r2SCAN + transition-state theory run on H interstitial defect in a low-density amorphous InGaZnO₄ network (5.24 g cm⁻³), 168-atom supercell, sample 2 (remark: a learned potential made the glass; the activation energy is too high, to judge by measurements) finished: log10 D (cm²/s) at 100 °C, q = +1 = -14.2, log10 D (cm²/s) at 200 °C, q = +1 = -11.8, log10 D (cm²/s) at 300 °C, q = +1 = -10.3, log10 D (cm²/s) at 400 °C, q = +1 = -9.2
HSE06 (relaxed in HSE06) + transition-state theory with r2SCAN prefactors run on O-vacancy defect in a-In-Ga-Zn-O of metal composition In:Ga:Zn = 2:1:2 (atomic), 161-atom supercell, sample 1 (remark: a learned potential made the glass; not checked against measurements; corrected for the glass's own relaxation) finished: log10 D (cm²/s) at 100 °C, q = +2 = -20.7, log10 D (cm²/s) at 200 °C, q = +2 = -16.2, log10 D (cm²/s) at 300 °C, q = +2 = -13.4
HSE06 + transition-state theory with r2SCAN prefactors run on amorphous indium gallium oxide (In:Ga = 2:1 in atomic ratio) with interstitial hydrogen, 180-atom supercell, sample 3 (remark: a learned potential made the glass; the activation energy is too high, to judge by measurements) finished: log10 D (cm²/s) at 100 °C, q = +1 = -18.6, log10 D (cm²/s) at 200 °C, q = +1 = -15.0, log10 D (cm²/s) at 300 °C, q = +1 = -12.6, log10 D (cm²/s) at 400 °C, q = +1 = -10.9
HSE06 (relaxed in HSE06) + transition-state theory with r2SCAN prefactors run on amorphous tin zinc oxide (Sn:Zn = 1:1 in atomic ratio) with interstitial hydrogen, 155-atom supercell, sample 4 (remark: a learned potential made the glass; the activation energy is too high, to judge by measurements on In-Ga-Zn oxides) finished: log10 D (cm²/s) at 100 °C, q = +1 = -17.7, log10 D (cm²/s) at 200 °C, q = +1 = -14.3, log10 D (cm²/s) at 300 °C, q = +1 = -12.0, log10 D (cm²/s) at 400 °C, q = +1 = -10.5
DD-PBE0 + transition-state theory with r2SCAN prefactors run on interstitial H in amorphous In-Ga-Zn oxide (In:Ga:Zn = 5:1:6), mean over samples (remark: a learned potential made the glass; the activation energy is too high, to judge by measurements) finished: log10 D (cm²/s) at 100 °C, q = +1 = -15.5
r2SCAN + transition-state theory run on amorphous gallium zinc oxide (Ga:Zn = 1:1 in atomic ratio) with interstitial hydrogen, 162-atom supercell, sample 7 (remark: a learned potential made the glass; the activation energy is too high, to judge by measurements) finished: trap-limited defect diffusivity at 100 °C as log10(D in cm²/s), EF at the CBM, trapping in charge state -1 = -17.4, trap-limited defect diffusivity at 200 °C as log10(D in cm²/s), EF at the CBM, trapping in charge state -1 = -14.1, trap-limited defect diffusivity at 300 °C as log10(D in cm²/s), EF at the CBM, trapping in charge state -1 = -12.0, trap-limited defect diffusivity at 400 °C as log10(D in cm²/s), EF at the CBM, trapping in charge state -1 = -10.5
HISS + transition-state theory with r2SCAN prefactors run on amorphous indium zinc oxide (In:Zn = 1:5 in atomic ratio) with interstitial hydrogen, 150-atom supercell, sample 4 (remark: a learned potential made the glass; the activation energy is too high, to judge by measurements) finished: log10 D (cm²/s) at 100 °C, q = +1 = -16.7, log10 D (cm²/s) at 200 °C, q = +1 = -13.7, log10 D (cm²/s) at 300 °C, q = +1 = -11.9
HSE06 (relaxed in HSE06) + transition-state theory with r2SCAN prefactors run on amorphous indium gallium oxide (In:Ga = 1:5 in atomic ratio) with interstitial hydrogen, 180-atom supercell, sample 1 (remark: a learned potential made the glass; the activation energy is too high, to judge by measurements) finished: log10 D (cm²/s) at 100 °C, q = +1 = -20.0
HSE06 + transition-state theory with r2SCAN prefactors run on an O vacancy in amorphous In2O3, mean over samples (remark: a learned potential made the glass; not checked against measurements; some of HISS's saddles weren't converged) finished: log10 D (cm²/s) at 100 °C, q = +2 = -17.4, log10 D (cm²/s) at 200 °C, q = +2 = -13.9
HSE06 (relaxed in HSE06) + transition-state theory with r2SCAN prefactors run on amorphous tin zinc oxide (Sn:Zn = 1:2 in atomic ratio) with interstitial hydrogen, 154-atom supercell, sample 3 (remark: a learned potential made the glass; the activation energy is too high, to judge by measurements on In-Ga-Zn oxides) finished: trap-limited defect diffusivity at 100 °C as log10(D in cm²/s), EF at the CBM, trapping in charge state -1 = -17.3, trap-limited defect diffusivity at 200 °C as log10(D in cm²/s), EF at the CBM, trapping in charge state -1 = -13.9, trap-limited defect diffusivity at 300 °C as log10(D in cm²/s), EF at the CBM, trapping in charge state -1 = -11.8, trap-limited defect diffusivity at 400 °C as log10(D in cm²/s), EF at the CBM, trapping in charge state -1 = -10.2
HSE06 (relaxed in HSE06) + transition-state theory with r2SCAN prefactors run on an O vacancy in amorphous In-Ga-Zn oxide (In:Ga:Zn = 1:1:4), 156-atom sample no. 4 (remark: a learned potential made the glass; not checked against measurements; corrected for the glass's own relaxation) finished: trap-limited defect diffusivity at 100 °C as log10(D in cm²/s), EF at the CBM, trapping in charge state 0 = -20.4, trap-limited defect diffusivity at 200 °C as log10(D in cm²/s), EF at the CBM, trapping in charge state 0 = -16.4
r2SCAN + transition-state theory run on amorphous indium zinc oxide (In:Zn = 2:1 in atomic ratio) with interstitial hydrogen, 168-atom supercell, sample 5 (remark: a learned potential made the glass; the activation energy is too high, to judge by measurements) finished: log10 D (cm²/s) at 100 °C, q = +1 = -18.2, log10 D (cm²/s) at 200 °C, q = +1 = -14.5, log10 D (cm²/s) at 300 °C, q = +1 = -12.2, log10 D (cm²/s) at 400 °C, q = +1 = -10.5
HSE06 + transition-state theory with r2SCAN prefactors run on hydrogen interstitial (H_i) in a-In-Ga-Zn-O with In:Ga:Zn = 3:1:1, 168-atom supercell, sample 2 (remark: a learned potential made the glass; the activation energy is too high, to judge by measurements) finished: log10 D (cm²/s) at 100 °C, q = +1 = -18.0, log10 D (cm²/s) at 200 °C, q = +1 = -14.4
HISS + transition-state theory with r2SCAN prefactors run on amorphous gallium zinc oxide (Ga:Zn = 5:1 in atomic ratio) with interstitial hydrogen, 174-atom supercell, sample 2 (remark: a learned potential made the glass; the activation energy is too high, to judge by measurements) finished: log10 D (cm²/s) at 100 °C, q = +1 = -14.3, log10 D (cm²/s) at 200 °C, q = +1 = -11.7, log10 D (cm²/s) at 300 °C, q = +1 = -10.0, log10 D (cm²/s) at 400 °C, q = +1 = -8.9
r2SCAN + transition-state theory run on amorphous indium tungsten oxide (In:W = 14:1 in atomic ratio) with interstitial hydrogen, sample-averaged value (remark: a learned potential made the glass; the activation energy is too high, to judge by measurements on In-Ga-Zn oxides) finished: log10 D (cm²/s) at 100 °C, q = +1 = -18.2, log10 D (cm²/s) at 200 °C, q = +1 = -14.8, log10 D (cm²/s) at 300 °C, q = +1 = -12.5, log10 D (cm²/s) at 400 °C, q = +1 = -10.9
HISS + transition-state theory with r2SCAN prefactors run on amorphous indium gallium oxide (In:Ga = 1:1 in atomic ratio) with interstitial hydrogen, 180-atom supercell, sample 4 (remark: a learned potential made the glass; the activation energy is too high, to judge by measurements) finished: log10 D (cm²/s) at 100 °C, q = +1 = -19.5, log10 D (cm²/s) at 200 °C, q = +1 = -15.6, log10 D (cm²/s) at 300 °C, q = +1 = -13.1, log10 D (cm²/s) at 400 °C, q = +1 = -11.4
HSE06 (relaxed in HSE06) + transition-state theory with r2SCAN prefactors run on amorphous indium tungsten oxide (In:W = 5:1 in atomic ratio) with interstitial hydrogen, sample-averaged value (remark: a learned potential made the glass; the activation energy is too high, to judge by measurements on In-Ga-Zn oxides) finished: trap-limited defect diffusivity at 100 °C as log10(D in cm²/s), EF at the CBM, trapping in charge state -1 = -18.8, trap-limited defect diffusivity at 200 °C as log10(D in cm²/s), EF at the CBM, trapping in charge state -1 = -15.1, trap-limited defect diffusivity at 300 °C as log10(D in cm²/s), EF at the CBM, trapping in charge state -1 = -12.6, trap-limited defect diffusivity at 400 °C as log10(D in cm²/s), EF at the CBM, trapping in charge state -1 = -10.9
DD-PBE0 + transition-state theory with r2SCAN prefactors run on amorphous indium germanium oxide (In:Ge = 5:1 in atomic ratio) with interstitial hydrogen, sample-averaged value (remark: a learned potential made the glass; the activation energy is too high, to judge by measurements on In-Ga-Zn oxides) finished: log10 D (cm²/s) at 100 °C, q = +1 = -16.8, log10 D (cm²/s) at 200 °C, q = +1 = -13.6, log10 D (cm²/s) at 300 °C, q = +1 = -11.6, log10 D (cm²/s) at 400 °C, q = +1 = -10.1
HISS + transition-state theory with r2SCAN prefactors run on amorphous indium hafnium oxide (In:Hf = 5:1 in atomic ratio) with interstitial hydrogen, 155-atom supercell, sample 3 (remark: a learned potential made the glass; the activation energy is too high, to judge by measurements on In-Ga-Zn oxides) finished: log10 D (cm²/s) at 100 °C, q = +1 = -18.0, log10 D (cm²/s) at 200 °C, q = +1 = -14.5, log10 D (cm²/s) at 300 °C, q = +1 = -12.2, log10 D (cm²/s) at 400 °C, q = +1 = -10.5
DD-PBE0 + transition-state theory with r2SCAN prefactors run on hydrogen interstitial (H_i) in a-In-Ga-Zn-O with In:Ga:Zn = 1:2:1, 171-atom supercell, sample 1 (remark: a learned potential made the glass; the activation energy is too high, to judge by measurements) finished: log10 D (cm²/s) at 100 °C, q = +1 = -18.8
HSE06 (relaxed in HSE06) + transition-state theory with r2SCAN prefactors run on H at an interstitial site in a-Ga₂O₃, 180-atom supercell, sample 4 (remark: a learned potential made the glass; the activation energy is too high, to judge by measurements) finished: log10 D (cm²/s) at 100 °C, q = +1 = -16.7, log10 D (cm²/s) at 200 °C, q = +1 = -13.6
r2SCAN + transition-state theory run on hydrogen interstitial (H_i) in a-In-W-Zn-O with In:W:Zn = 3:1:2, 155-atom supercell, sample 4 (remark: a learned potential made the glass; the activation energy is too high, to judge by measurements on In-Ga-Zn oxides) finished: trap-limited defect diffusivity at 100 °C as log10(D in cm²/s), EF at the CBM, trapping in charge state -1 = -22.2, trap-limited defect diffusivity at 200 °C as log10(D in cm²/s), EF at the CBM, trapping in charge state -1 = -18.0, trap-limited defect diffusivity at 300 °C as log10(D in cm²/s), EF at the CBM, trapping in charge state -1 = -15.2, trap-limited defect diffusivity at 400 °C as log10(D in cm²/s), EF at the CBM, trapping in charge state -1 = -13.3
HSE06 (relaxed in HSE06) + transition-state theory with r2SCAN prefactors run on amorphous indium gallium oxide (In:Ga = 1:2 in atomic ratio) with interstitial hydrogen, 180-atom supercell, sample 4 (remark: a learned potential made the glass; the activation energy is too high, to judge by measurements) finished: log10 D (cm²/s) at 100 °C, q = +1 = -21.4, log10 D (cm²/s) at 200 °C, q = +1 = -17.2, log10 D (cm²/s) at 300 °C, q = +1 = -14.5, log10 D (cm²/s) at 400 °C, q = +1 = -12.5
HISS + transition-state theory with r2SCAN prefactors run on O-vacancy defect in a-In-Ga-Zn-O of metal composition In:Ga:Zn = 2:3:1 (atomic), 174-atom supercell, sample 8 (remark: a learned potential made the glass; not checked against measurements; corrected for the glass's own relaxation) finished: trap-limited defect diffusivity at 100 °C as log10(D in cm²/s), EF at the CBM, trapping in charge state 0 = -24.0, trap-limited defect diffusivity at 200 °C as log10(D in cm²/s), EF at the CBM, trapping in charge state 0 = -18.9, trap-limited defect diffusivity at 300 °C as log10(D in cm²/s), EF at the CBM, trapping in charge state 0 = -15.5, trap-limited defect diffusivity at 400 °C as log10(D in cm²/s), EF at the CBM, trapping in charge state 0 = -13.2
HISS + transition-state theory with r2SCAN prefactors run on oxygen vacancy (V_O) in amorphous indium zinc oxide with In:Zn = 5:1, 174-atom supercell, sample 6 (remark: a learned potential made the glass; not checked against measurements) finished: log10 D (cm²/s) at 100 °C, q = +2 = -20.6